Simulation summary

- 1T-PdSe2 (space group P-3m1), +3.6% shear strain between [0001] and [1-100]: PBEsol+DMFT largest lasting moment of a d shell in the paramagnet 0.044 μB, largest instantaneous moment of a d shell 0.959 μB, mass enhancement of the quasiparticles 1.036